DFT results

Within r²SCAN, Sr₂CaIrO₆ (P2₁/c) is found to have a mean on site force constant (Sr) of 97 N/m, a mean on site force constant (Ca) of 173 N/m, a mean on site force constant (Ir) of 742 N/m and a mean on site force constant (O) of 184 N/m. ZnMnInS4 (Imma) was studied in r²SCAN, where its mean on site force constant (Zn) equals 84 N/m, its mean on site force constant (Mn) equals 123 N/m, its mean on site force constant (In) equals 131 N/m and its mean on site force constant (S) equals 116 N/m. ZrNI (R-3m) was studied in r2SCAN+rVV10, where its mean on site force constant (Zr) equals 271 N/m, its mean on site force constant (N) equals 223 N/m and its mean on site force constant (I) equals 88 N/m. Within r²SCAN, Ca₂PtAlO₆ (P2₁/c) is found to have a mean on site force constant (Ca) of 124 N/m, a mean on site force constant (Pt) of 728 N/m, a mean on site force constant (Al) of 224 N/m and a mean on site force constant (O) of 207 N/m. NiIrF6 (R-3) was studied in r2SCAN+U, where its mean on site force constant (Ni) equals 217 N/m, its mean on site force constant (Ir) equals 792 N/m and its mean on site force constant (F) equals 153 N/m. Within r²SCAN, MgV2O6 (Amm2) is found to have a mean on site force constant (Mg) of 169 N/m, a mean on site force constant (V) of 657 N/m and a mean on site force constant (O) of 266 N/m. Within r2SCAN+rVV10, GaTeCl (Pnnm) is found to have a mean on site force constant (Ga) of 157 N/m, a mean on site force constant (Te) of 127 N/m and a mean on site force constant (Cl) of 79 N/m. Within r2SCAN+rVV10, barium trisulfide (BaS₃) (Aea2) is found to have a mean on site force constant (Ba) of 75 N/m and a mean on site force constant (S) of 132 N/m. Within r²SCAN, Ba₆Mg₂₃ (Fm3̄m) is found to have a mean on site force constant (Ba) of 45 N/m and a mean on site force constant (Mg) of 41 N/m. C10H16CoO10 (P-1) was studied in r2SCAN+U+rVV10, where its mean on site force constant (Co) equals 206 N/m, its mean on site force constant (H) equals 243 N/m, its mean on site force constant (C) equals 810 N/m and its mean on site force constant (O) equals 494 N/m. Within r²SCAN, Ba4Cu3SnO9 (Pm-3n) is found to have a mean on site force constant (Ba) of 116 N/m, a mean on site force constant (Cu) of 200 N/m, a mean on site force constant (Sn) of 383 N/m and a mean on site force constant (O) of 134 N/m. La₄Bi₂O₉ (P1) was studied in r²SCAN, where its mean on site force constant (La) equals 200 N/m, its mean on site force constant (Bi) equals 237 N/m and its mean on site force constant (O) equals 125 N/m. Within r²SCAN, post-perovskite sodium trifluorozincate is found to have a mean on site force constant (Na) of 53 N/m, a mean on site force constant (Zn) of 183 N/m and a mean on site force constant (F) of 97 N/m. Within r2SCAN+U, LaMnO₄ (I4₁/amd) is found to have a mean on site force constant (La) of 188 N/m, a mean on site force constant (Mn) of 676 N/m and a mean on site force constant (O) of 214 N/m. Within r2SCAN+rVV10, CsAgNpS₃ (Cmcm) is found to have a mean on site force constant (Cs) of 31 N/m, a mean on site force constant (Ag) of 84 N/m, a mean on site force constant (Np) of 189 N/m and a mean on site force constant (S) of 102 N/m. Tl₂Te₃O₇ (P1̄) was studied in r²SCAN, where its mean on site force constant (Tl) equals 48 N/m, its mean on site force constant (Te) equals 429 N/m and its mean on site force constant (O) equals 186 N/m.